DFT results

Calculations on Hf3ZrO8 (space group Pm) with GGA-PBEsol yield an onset of strong absorption (10 per μm) of 4.942 eV, a reflectance at 589 nm of 18.54 %, a refractive index at 589 nm of 2.513, an extinction coefficient at 589 nm of 0.000, a refractive index at 193 nm of 3.294 and an extinction coefficient at 193 nm of 1.110.
With r2SCAN+rVV10, we obtain for BaCo2B2 (space group I4/mmm) a density of states within about 0.2 eV of the Fermi level of 0.354 states/eV per atom.